First-principles data

rhombohedral Au₇Ge₂K₄ [R3̄m, rhombohedral] by r²SCAN -> field gradient Vzz (Ge) 2.64 ×10²¹ V/m², field gradient's asymmetry (Ge) 0.00, quadrupole coupling size (Ge) 12.5 MHz, highest NQR line (Ge) 2.08 MHz
monoclinic La₃Pd₂Sn₄ [C2/m, monoclinic] by r²SCAN -> interband ε2 (0.5 eV) 41, interband ε2 (0.75 eV) 25, interband ε2 (1 eV) 30, interband ε2 (1.25 eV) 20, interband ε2 (1.5 eV) 19, interband ε2 (2 eV) 14
monoclinic Al₄Hf₃Pt₂ [C2/m, monoclinic] by r²SCAN -> states at the Fermi level per eV per atom of its element (Hf 5d) 0.86, states at the Fermi level per eV per atom of its element (Pt 5d) 0.28, states at the Fermi level per eV per atom of its element (Al 3p) 0.19
orthorhombic CrNO₅Ta₂ [Cmmm, orthorhombic] by r2SCAN+U -> distance to the next valence band of its spin 0.38 eV
hexagonal Bi₂Ho₆Rh [P6̄2m, hexagonal] by r2SCAN+rVV10 -> mean Bader basin volume (Ho) 21.1 Å³, mean Bader basin volume (Rh) 35.0 Å³, mean Bader basin volume (Bi) 40.8 Å³
La4Cd3Tl [R-3m] by r²SCAN -> nearest neighbours (La–Cd) 3.36 Å, nearest neighbours (La–Tl) 3.42 Å
monoclinic Ba₂Bi₂Sn₃ [C2/m, monoclinic] by r2SCAN+rVV10 -> formation energy -0.57 eV/atom
orthorhombic Ag₄Sc₃Zn₄ [Immm, orthorhombic] by r²SCAN -> states at the Fermi level 0.57 per eV per atom